Calculated properties

SrLaZn₂Si₂ [Pmma] by WC -> electronic density of states near the Fermi level (within about 0.4 eV) 0.512 states/eV per atom
MnCu₁₄Ge [P4/mmm] by DFT (PBEsol) -> electronic density of states near the Fermi level (within about 0.4 eV) 0.382 states/eV per atom, spin polarization near E_F -16.68 %, Hill-averaged shear modulus G_H 50.22 GPa, E_Hill 136.3 GPa, C11 246.5 GPa, C12 85.92 GPa
ordered Sr₁.₅Ca₁.₅Zn [P2/m] by DFT (PBEsol) -> electronic density of states near the Fermi level (within about 0.4 eV) 0.979 states/eV per atom, energy relative to the ordered Pmma structure -0.369 meV/atom
Ca₂Ag₈BiSb [P-4m2], under +6.75% shear between [100] and [001] by DFT-LDA -> electronic density of states near the Fermi level (within about 0.4 eV) 0.340 states/eV per atom
Pb₄P₅N₃ [R3] by SCAN -> electronic density of states near the Fermi level (within about 0.4 eV) 0.335 states/eV per atom
ZnIrBr₆ [P-3] by HSE06 hybrid DFT -> electronic density of states near the Fermi level (within about 0.4 eV) 0.321 states/eV per atom
Ta₂SnS₆ [C2/m] by r2SCAN+D3(BJ) -> electronic density of states near the Fermi level (within about 0.4 eV) 0.278 states/eV per atom
Ta₅Au₇ [C2/m] by MS2 -> electronic density of states near the Fermi level (within about 0.4 eV) 0.697 states/eV per atom
HfZr2Pd4As4 [Pm], +0.75% uniaxial strain along [001] by DFT (PBEsol) (remark: doubtful: the average over energy may be far from the value at the Fermi level itself, and can even change the other way) -> electronic density of states near the Fermi level (within about 0.4 eV) 0.252 states/eV per atom
Co₅NiS₈ [F-43m] by DFT (PBEsol) -> electronic density of states near the Fermi level (within about 0.4 eV) 0.582 states/eV per atom
Pb2CdSnTe4 [Cccm], -1.6% uniaxial strain along [100] by mBEEF -> electronic density of states near the Fermi level (within about 0.4 eV) 0.091 states/eV per atom
MnPtSe₃S [Pm], ++− spin pattern by DFT-LDA -> electronic density of states near the Fermi level (within about 0.4 eV) 0.489 states/eV per atom, spin polarization near E_F -14.25 %, highest spin magnetic moment among all atomic sites 2.560 μB, energy relative to the ferromagnetically initialized state -12.72 meV per Mn atom
Pb₃Si₁₃ [R3m], at a pressure of 6 GPa by WC -> electronic density of states near the Fermi level (within about 0.4 eV) 0.163 states/eV per atom
FeCo9Ni2 [P3m1] by r2SCAN meta-GGA -> electronic density of states near the Fermi level (within about 0.4 eV) 0.744 states/eV per atom, spin polarization near E_F -65.46 %, C11 345.2 GPa, C12 204.5 GPa, C13 113.6 GPa, C33 409.5 GPa
CdLa₅S₈ [I-4] by BLYP -> electronic density of states near the Fermi level (within about 0.4 eV) 0.348 states/eV per atom
CuCoSnTe₄ [Imma] by r2SCAN+rVV10 -> electronic density of states near the Fermi level (within about 0.4 eV) 0.373 states/eV per atom
BaPdGa [P2₁/c], in the CaPdGa lattice by HSE06 hybrid DFT -> electronic density of states near the Fermi level (within about 0.4 eV) 0.424 states/eV per atom
Li₂RuO₃ [C2/m], C2 ordering, 50% unlike pairs by DFT (PBEsol) -> electronic density of states near the Fermi level (within about 0.4 eV) 0.490 states/eV per atom, energy relative to the ordered Immm structure -13.57 meV/atom
Mg₇CuO₈ [P4/mmm] by r2SCAN+rVV10 -> electronic density of states near the Fermi level (within about 0.4 eV) 0.073 states/eV per atom, spin polarization near E_F -75.49 %, highest spin magnetic moment among all atomic sites 0.641 μB
Mo₃AlC₂ [P6₃/mmc] by vdW-DF2 -> electronic density of states near the Fermi level (within about 0.4 eV) 0.744 states/eV per atom
HfFeRhIn [P-42m] by HSE06 hybrid DFT -> electronic density of states near the Fermi level (within about 0.4 eV) 0.090 states/eV per atom
PdCN₂ [Cmcm], in the NiCN₂ lattice by r2SCAN meta-GGA (remark: doubtful: a missing or small moment may come from starting with too little spin, or none) -> electronic density of states near the Fermi level (within about 0.4 eV) 0.284 states/eV per atom
Mn₄Fe₈NiPt [C2] by DFT (PBEsol) (remark: doubtful) -> electronic density of states near the Fermi level (within about 0.4 eV) 1.241 states/eV per atom, spin polarization near E_F 0.18 %, highest spin magnetic moment among all atomic sites 1.735 μB
Rh₆CuNiAl₄ [I4/mmm], (001) biaxial strain, ε = -1.2% by DFT (PBEsol) -> electronic density of states near the Fermi level (within about 0.4 eV) 0.697 states/eV per atom, spin polarization near E_F -23.49 %, highest spin magnetic moment among all atomic sites 0.795 μB, total energy per atom referenced to zero strain 3.458 meV/atom, average of the two in-plane principal stresses (tension taken as positive) -3.430 GPa
Mo₄Cr₃WMn₄Ga₄ [P-43m], in the Mo₄Cr₃WMn₄Al₄ lattice by TM (remark: doubtful) -> electronic density of states near the Fermi level (within about 0.4 eV) 0.661 states/eV per atom, spin polarization near E_F -64.24 %, highest spin magnetic moment among all atomic sites 1.482 μB
AlB₅N₃Sb₃ [Amm2] by SCAN (remark: doubtful) -> electronic density of states near the Fermi level (within about 0.4 eV) 0.233 states/eV per atom
C₄N₅Te₃ [P-1] by optB86b-vdW -> electronic density of states near the Fermi level (within about 0.4 eV) 0.198 states/eV per atom
Cu2Ga2S5 [P63/mmc] by DFT-LDA -> electronic density of states near the Fermi level (within about 0.4 eV) 0.460 states/eV per atom
ordered In₄SbAs₀.₅P₁.₅ [Pm] by r2SCAN+rVV10 -> electronic density of states near the Fermi level (within about 0.4 eV) 0.315 states/eV per atom
TaPt₄S₇Se₃ [P3m1], under +6.75% shear between [1-100] and [0001] by r2SCAN+D3(BJ) -> electronic density of states near the Fermi level (within about 0.4 eV) 0.188 states/eV per atom, total energy per atom referenced to zero strain 1.656 meV/atom, τ -0.111 GPa
Sc₆Bi₂SbTe₃ [C2/m], (001) biaxial strain, ε = -4.5% by DFT (PBEsol) -> electronic density of states near the Fermi level (within about 0.4 eV) 0.514 states/eV per atom, total energy per atom referenced to zero strain 28.43 meV/atom, average of the two in-plane principal stresses (tension taken as positive) -4.106 GPa
La₂NiGa₁₀ [I4/mmm] by SOGGA -> electronic density of states near the Fermi level (within about 0.4 eV) 0.267 states/eV per atom